According to DFT-r2SCAN, Ca₃Ge₅O₁₄Zn (space group P321, no. 150) has a strongest IR peak position of 716 cm⁻¹, an integrated IR intensity (strongest peak) of 3431 km/mol, a summed IR intensity ΣI_IR of 13884 km/mol and a highest polar LO phonon frequency of 870 cm⁻¹.